Calculations on nickel gallate (NiGa2O4) (Imma) with r2SCAN+U and HSE06 yield a frequency ω of the strongest infrared-active mode of 409 1/cm, an integrated intensity of the strongest infrared absorption band of 843 km/mol, a total infrared intensity of 4197 km/mol and a highest infrared-active longitudinal optical mode frequency of 728 1/cm.

Calculations on Cu2InBSe4 (I-4) with r2SCAN meta-GGA yield a frequency ω of the strongest infrared-active mode of 519 1/cm, an integrated intensity of the strongest infrared absorption band of 766 km/mol, a total infrared intensity of 1608 km/mol and a highest infrared-active longitudinal optical mode frequency of 531 1/cm.

With r2SCAN meta-GGA, we obtain for SrZn(AsO4)(OH) (P212121) a frequency ω of the strongest infrared-active mode of 3490 1/cm, an integrated intensity of the strongest infrared absorption band of 1107 km/mol, a total infrared intensity of 5419 km/mol and a highest infrared-active longitudinal optical mode frequency of 3514 1/cm.

With r2SCAN+rVV10 and r2SCAN, we obtain for Ba5TeS4 (C2/m) a frequency ω of the strongest infrared-active mode of 150 1/cm, an integrated intensity of the strongest infrared absorption band of 811 km/mol, a total infrared intensity of 3333 km/mol and a highest infrared-active longitudinal optical mode frequency of 242 1/cm.

Calculations on cadmium phosphorus triselenide (Cd2P2Se6) (R-3) with r2SCAN+rVV10 and r2SCAN yield a frequency ω of the strongest infrared-active mode of 430 1/cm, an integrated intensity of the strongest infrared absorption band of 1202 km/mol, a total infrared intensity of 1906 km/mol and a highest infrared-active longitudinal optical mode frequency of 448 1/cm.

Calculations on CsReO4 (Pnma) with r2SCAN meta-GGA yield a frequency ω of the strongest infrared-active mode of 930 1/cm, an integrated intensity of the strongest infrared absorption band of 494 km/mol, a total infrared intensity of 1643 km/mol and a highest infrared-active longitudinal optical mode frequency of 1002 1/cm.

Calculations on PtGeSe3 (C2/m) with r2SCAN+rVV10 and r2SCAN yield a frequency ω of the strongest infrared-active mode of 252 1/cm, an integrated intensity of the strongest infrared absorption band of 154 km/mol, a total infrared intensity of 365 km/mol and a highest infrared-active longitudinal optical mode frequency of 308 1/cm.

With r2SCAN+rVV10 and r2SCAN, we obtain for P-copper(I) tetrathiomolybdate a frequency ω of the strongest infrared-active mode of 458 1/cm, an integrated intensity of the strongest infrared absorption band of 489 km/mol, a total infrared intensity of 596 km/mol and a highest infrared-active longitudinal optical mode frequency of 471 1/cm.